At the r2SCAN meta-GGA level, La2Pd4CuGe3 [P-4m2] shows a shortest Pd–Ge bond length of 2.47 Å, a shortest Pd–Cu bond length of 2.52 Å and a shortest La–Cu bond length of 3.26 Å.
According to r2SCAN+rVV10, Cs4US5 [I4] has a shortest U–S bond length of 2.50 Å and a shortest Cs–S bond length of 3.38 Å.
According to r2SCAN meta-GGA, ordered In0.125Ga0.75Al0.125 [P4/mmm] has a shortest Ga–Al bond length of 2.83 Å, a distance between nearest gallium atoms of 2.83 Å and a shortest In–Ga bond length of 2.83 Å.
According to r2SCAN meta-GGA, CsCaPdF6 [Imma] has a shortest Pd–F bond length of 1.96 Å, a shortest Ca–F bond length of 2.20 Å and a shortest Cs–F bond length of 2.97 Å.
At the r2SCAN meta-GGA level, MoNi7 [P-6m2] shows a distance between nearest nickel atoms of 2.46 Å and a shortest Mo–Ni bond length of 2.50 Å.
At the r2SCAN+rVV10 level, CaSb3O4Br3 [I4mm] shows a shortest Sb–O bond length of 2.10 Å, a shortest Ca–O bond length of 2.35 Å, a shortest Ca–Br bond length of 3.06 Å and a shortest Sb–Br bond length of 3.06 Å.
According to r2SCAN meta-GGA, SrInNbO5 [C2/c] has a shortest Nb–O bond length of 1.97 Å, a shortest In–O bond length of 2.03 Å and a shortest Sr–O bond length of 2.61 Å.
According to r2SCAN meta-GGA, LaPd4As3 [P4/mmm] has a distance between nearest arsenic atoms of 2.53 Å, a shortest Pd–As bond length of 2.54 Å and a shortest La–As bond length of 3.27 Å.